Within r2SCAN, cubic lutetium lead carbide Lu3PbC in Pm-3m is found to have an incompressibility of 92 GPa.

monoclinic NbSn3S5Se3 in Cm was studied in r2SCAN, where its computed band-gap energy equals 0.00 eV.

Within HSE12, monoclinic Na4K2I5Cl in C2/m is found to have a computed lowest direct bandgap of 4.816 eV.

Within SevenNet-0 (machine-learned potential), cubic rubidium potassium yttrium fluoride Rb2KYF6 in Fm-3m is found to have a wavenumber of the lowest-lying optical phonon at the Brillouin zone centre (negative if imaginary) of -90.45 cm-1.